Formula & Space group & System & Theory & Remark & Result \\
\hline
rhombohedral scandium iridium oxide Sc$_3$IrO & R$\bar{3}$c & - & r2SCAN & - & magnitude of C$_Q$(Ir) 610 MHz; frequency of the uppermost Ir NQR line 305 MHz \\
trigonal zinc sulfide ZnS & P3m1 & hole-type charge carriers & r2SCAN with spin–orbit coupling & - & max. power factor/τ (Seebeck magnitude ≥ 100 μV/K, T = 300 K) 8.4 ×10¹⁰ W/(m K² s) \\
tetragonal intermetallic NiPd$_9$Cu$_2$ & P4/mmm & - & r2SCAN & - & Fermi-level DOS projected onto Ni 3d orbitals (per eV per Ni atom) 0.89; Fermi-level DOS projected onto Pd 4d orbitals (per eV per Pd atom) 1.14; Fermi-level DOS projected onto Cu 3d orbitals (per eV per Cu atom) 0.16 \\
trigonal strontium lanthanum iridium oxide SrLaIrO$_6$ & P$\bar{3}$1c & - & HSE06 & - & computed smallest direct band-gap energy E$_g$,dir 0.88 eV \\
tetragonal intermetallic CaIrGa$_3$ & I4mm & - & r2SCAN & - & magnitude of C$_Q$(Ir) 41.8 MHz; frequency of the uppermost Ir NQR line 20.9 MHz \\
triclinic manganese aluminum oxide Mn$_3$AlO$_6$ & P$\bar{1}$ & - & r2SCAN+U & - & distance to the convex hull 89 meV per atom; density of states at the Fermi level 0.11 per eV per atom; band-structure Sommerfeld coefficient γ$_{band}$ 2.6 mJ/(mol K²); density 4.37 g/cc \\
hexagonal cesium mercury fluoride CsHg$_3$F$_9$ & P6/mmm & - & r2SCAN & - & magnitude of C$_Q$(Hg) 55.1 MHz; frequency of the uppermost Hg NQR line 31.3 MHz \\
diamond cubic Si & Fd-3m & Y on Si's site & HSE06 & - & donor level (0/+1) above E$_v$ 0.34 eV; donor level (0/+1) below E$_c$ 0.81 eV; acceptor level (-1/0) above E$_v$ 0.52 eV; acceptor level (-1/0) below E$_c$ 0.63 eV \\
monoclinic BiSb$_3$O$_9$ & P2$_1$/m & tungsten on the antimony site (WSb), crystallographic site 2a located at 0, 0, 0 & DD-RSH-CAM & - & donor level (0/+1) below E$_c$ 0.80 eV; acceptor level (-1/0) above E$_v$ 4.54 eV; acceptor level (-1/0) below E$_c$ 0.22 eV \\
Ba2PtIn2 & C2/m & - & r2SCAN & - & EFG tensor eigenvalue V$_{zz}$ for Pt -20.9 ×10²¹ V/m²; Pt quadrupolar asymmetry parameter η$_Q$ 0.22 \\
monoclinic Mo$_2$OF$_8$ & C2/m & - & r2SCAN+U+rVV10 shifted to the HSE06 gap & - & refractive index at 589 nm 1.68 \\
tetragonal intermetallic Hf$_2$CrNi$_9$ & P4/mmm & - & r2SCAN with spin–orbit coupling & - & local orbital moment on Cr for spin quantisation along the c axis 0.010 Bohr magnetons; orbital moment μ$_L$ of Cr for spins parallel to the a axis 0.024 Bohr magnetons \\
hexagonal intermetallic La$_5$FePb$_3$ & P6$_3$/mcm & - & r2SCAN with spin–orbit coupling & - & local orbital moment on Fe for spin quantisation along the c axis 0.063 Bohr magnetons; local orbital moment on Pb for spin quantisation along the c axis 0.008 Bohr magnetons; orbital moment μ$_L$ of Fe for spins parallel to the a axis 0.059 Bohr magnetons; orbital moment μ$_L$ of Pb for spins parallel to the a axis 0.004 Bohr magnetons \\
alpha-eucryptite (LiAlSiO4) & R3 & - & r2SCAN & - & highest linear electro-optical (Pockels) coefficient 0.03 pm/V; maximum n³r 0.13 pm/V; maximum n³r/ε with ε along the applied field 0.02 pm/V \\
hexagonal intermetallic Ir$_2$PtZn$_6$ & P6/mmm & 193Ir Mössbauer spectrum & r2SCAN & - & Mössbauer quadrupole splitting of iridium -4.37 mm/s; EFG tensor eigenvalue V$_{zz}$ for Ir -28.3 ×10²¹ V/m²; Ir quadrupolar asymmetry parameter η$_Q$ 0.00 \\
monoclinic scandium iridium antimonide Sc$_4$IrSb & P2$_1$/m & 193Ir Mössbauer spectrum & r2SCAN & - & Mössbauer quadrupole splitting of iridium -2.37 mm/s; EFG tensor eigenvalue V$_{zz}$ for Ir -14.7 ×10²¹ V/m²; Ir quadrupolar asymmetry parameter η$_Q$ 0.53 \\
Gd0.375Bi0.625VO4 & I41/amd & random alloy & r2SCAN & - & net magnetic spin moment μ$_{spin}$ 0.00 μB/atom \\
cubic double perovskite Ba$_2$MgWO$_6$ & - & antisite barium on the magnesium sublattice (BaMg) & r2SCAN with HSE06 band edges & - & donor level (0/+1) above E$_v$ 1.19 eV; donor level (0/+1) below E$_c$ 3.13 eV \\
YAgMgTe3 & P21/m & - & r2SCAN with spin–orbit coupling & The undoped crystal's own electrons and holes change the coefficient by 10 μV/K or more up to 10¹⁸ per cm³ at 600 K and up to 10¹⁹ at 900 K, and the second set's often at heavier doping and lower temperature too. Those values, of which some even have their sign reversed, hang on the gap, and on giving electrons and holes the same relaxation time. r2SCAN usually makes a gap too narrow. HSE06 gives these bands a gap of 0.89 eV & intrinsic Seebeck coefficient along the second most conductive axis at 600 K -1 uV/K \\
monoclinic intermetallic Ba$_8$Pd$_2$PtAu & P2/m & - & r2SCAN & - & EFG tensor eigenvalue V$_{zz}$ for Pt 3.75 ×10²¹ V/m²; Pt quadrupolar asymmetry parameter η$_Q$ 0.43 \\
orthorhombic LaAuOTe & Cmme & - & r2SCAN & - & vibrational free energy at 200 K -4 meV per atom \\
tetragonal zirconium vanadium silicide Zr$_2$VSi$_2$ & P4/mbm & - & r2SCAN with spin–orbit coupling & - & anisotropy constant K 0.099 MJ/m³; MAE 0.053 meV per magnetic atom \\
tetragonal silver indium aluminum selenide Ag$_3$InAl$_2$Se$_6$ & I$\bar{4}$ & - & HSE06 with spin–orbit coupling & - & intrinsic carrier concentration at 900 K 6.9e+14 cm^-3 \\
tetragonal Mn$_2$Ni$_2$IrPtAl$_2$ & P$\bar{4}$m2 & - & r2SCAN with spin–orbit coupling & - & anisotropy constant K -0.49 MJ/m³; MAE -0.081 meV per magnetic atom \\
rhombohedral bismuth indium telluride Bi$_3$InTe$_6$ & R3m & mobile electrons & r2SCAN with spin–orbit coupling & The undoped crystal's own electrons and holes change the coefficient by 10 μV/K or more up to 10¹⁹ per cm³ at 300 K, up to 10¹⁹ at 600 K and up to 10²⁰ at 900 K, and the second set's often at heavier doping and lower temperature too. Those values hang on the gap, and on giving electrons and holes the same relaxation time. r2SCAN usually makes a gap too narrow. HSE06 gives these bands a gap of 0.03 eV & maximum power factor per unit relaxation time (PF/τ) at 300 K 5.8 ×10¹⁰ W/(m K² s); maximum power factor per unit relaxation time (PF/τ) at 600 K 17 ×10¹⁰ W/(m K² s); maximum power factor per unit relaxation time (PF/τ) at 900 K 27 ×10¹⁰ W/(m K² s) \\
tetragonal Cu$_2$BeSiS$_4$ & I$\bar{4}$2m & mobile electrons & HSE06 with spin–orbit coupling & - & S (300 K, doping 1e+18 cm⁻³) -539 uV/K; S (300 K, doping 1e+19 cm⁻³) -344 uV/K; S (300 K, doping 1e+20 cm⁻³) -171 uV/K; S (300 K, doping 1e+21 cm⁻³) -81 uV/K \\
tetragonal intermetallic Ti$_3$VFe$_2$ & P4/mmm & - & r2SCAN & - & distance to the convex hull 9 meV per atom; density of states at the Fermi level 0.44 per eV per atom; band-structure Sommerfeld coefficient γ$_{band}$ 6.24 mJ/(mol K²); density 6.03 g/cc \\
rhombohedral nickel iron oxide NiFeO$_3$ & R3 & - & r2SCAN+U & - & single-axis rms displacement u$_{rms}$ (Ni, 0 K) 0.038 Å; single-axis rms displacement u$_{rms}$ (Fe, 0 K) 0.036 Å; single-axis rms displacement u$_{rms}$ (O, 0 K) 0.053 Å \\
rhombohedral magnesium titanium nitride MgTiN$_2$ & R$\bar{3}$m & - & GW (G0W0@r2SCAN) & - & computed energy band gap 1.20 eV \\
orthorhombic Ga$_5$P$_3$Te$_3$ & Pmm2 & - & r2SCAN+rVV10 & - & rms displacement of Ga along the a axis at 298 K 0.098 Å; u$_{rms}$(Ga) along b at 298 K 0.094 Å; u$_{rms}$ of Ga along c at 298 K 0.096 Å; rms displacement of P along the a axis at 298 K 0.086 Å; u$_{rms}$(P) along b at 298 K 0.088 Å; u$_{rms}$ of P along c at 298 K 0.086 Å \\
C4H4Li2O6 & Cc & at 300 K & r2SCAN+rVV10 & - & κ$_{lat}$ 2.7 W m⁻¹ K⁻¹; lattice thermal conductivity κ$_{pure}$ of isotopically pure material 2.7 W m⁻¹ K⁻¹; lattice thermal conductivity κ$_L$ for 100 nm grains 2.2 W m⁻¹ K⁻¹; lattice thermal diffusivity α$_L$ 1.3 mm²/s; heat-capacity-weighted relative anharmonic linewidth (% of phonon frequency) 2.3 \\
trigonal intermetallic LaYCo$_2$Ga$_2$ & P$\bar{3}$m1 & - & r2SCAN with spin–orbit coupling & - & Co orbital moment for magnetization along [0.50 1 −0.38] 0.098 Bohr magnetons \\